Computed values

* Ta3Cu2 (space group I4/mmm), at 4 GPa: optB88-vdW volume 15.6 Å³ per atom
* ScPt2Zn (space group I4/mmm), -2.25% uniaxial strain along [100], other dimensions held: LDA (VWN) density of states within about 0.2 eV of the Fermi level 0.292 states/eV per atom, mean Fermi velocity 7.344 10⁵ m/s
* Rb2InBiI6 (space group R3), at 1 GPa: HISS+SOC (remark: doubtful: this method may have relaxed the cell to another structure than the given one) volume 44.0 Å³ per atom
* TiPt4Al (space group Cmmm), +3% biaxial strain in the (001) plane: MVS density of states within about 0.2 eV of the Fermi level 0.429 states/eV per atom
* Nb3Al5 (space group Cmmm, #65): r²SCAN density 5.283 g/cm³, mean distance to the nearest neighbour 2.745 Å, lattice constant a 8.140 Å, lattice constant b 8.465 Å, lattice constant c 3.773 Å, mean distance from the Nb site to its 12 nearest neighbours 2.855 Å
* La6Zn4AlGa (space group I4/mmm, #139): HSE06 volume 27.1 Å³ per atom
* AgAuZnGeTe4 (space group I-4, #82): HSE06 electron effective mass 0.05 electron masses
* In2AlBAs4 (space group Amm2), +1.5% biaxial strain in the (001) plane: N12 lowest optical phonon at the zone centre (negative if imaginary) 48.33 cm⁻¹
* CuAgBi (space group P63mc), on the lattice of CuInBi: HSE06 calculated band gap 0.00 eV
* chalcopyrite CuGaS2: LDA formation energy -0.70 eV per atom
* NaIn3P2Se2 (space group P-4m2, #115): PBEsol lowest optical phonon at the zone centre (negative if imaginary) 35.20 cm⁻¹
* Zr2SnSSe5 (space group P3m1, #156): MS2 calculated smallest direct gap 1.244 eV
* ScTiAuGa (space group P4mm), on the lattice of ScTiIrGa: HSE12 calculated band gap 0.00 eV
* AgF (space group P63/mmc), +2.4% biaxial strain in the (0001) plane, other dimensions held: PBEsol density of states within about 0.2 eV of the Fermi level 0.382 states/eV per atom, mean Fermi velocity 1.298 10⁵ m/s, energy relative to the unstrained cell 6.403 meV/atom, mean in-plane stress, positive in tension 2.941 GPa
* L12 Fe3Ge, +1.6% isotropic strain within the (001) plane: HSE06 magnetic moment 2.13 μB per atom; vs measured: unstrained Fe3Ge (cubic, Pm-3m): saturation moment per atom = 1.65 μB
* Fr5CuO2Po (space group P4/mmm, #123): r²SCAN+D3(BJ)-ATM formation energy -1.10 eV per atom
* La2Mn2O3S2 (space group I4/mmm): TASK (remark: doubtful) hole mass (harmonic mean over directions) 2.087 m_e
* In2GaPSb2 (space group P3m1): MACE-MPA-0 (machine-learned potential) elastic constant C44 18.13 GPa, Poisson's ratio (Hill average) 0.310, Vickers hardness (empirical estimate) 3.253 GPa, longitudinal speed of sound in a polycrystal 3.884 km/s, transverse speed of sound in a polycrystal 2.039 km/s, elastic Debye temperature 216.9 K
* Ag2HgSiTe4 (space group I-42m, #121): HSE12 hole mass (harmonic mean over directions) 0.209 m_e
* Ge5C3 (space group P-4m2, #115): PBEsol calculated band gap 0.00 eV
* fcc Ag: PBEsol electron-phonon coupling constant λ 0.123, electrons' mean free path at 300 K 52.96 nm; vs measured: electron–phonon coupling constant = 0.1 (point-contact (transport-like) lambda, free-electron model, point-contact spectroscopy)
* BiSbV2O8 (space group P2, #3), +4.5% isotropic strain within the (100) plane: r²SCAN (remark: doubtful: two programs disagree under PBEsol) strain normal to the (100) plane 1.562 %
* AgGaP2S6 (space group C2, #5): optB88-vdW volume 21.1 Å³ per atom
* YIn6GaN8 (space group P3m1): PET-OMAD-S (machine-learned potential) bulk modulus 129 GPa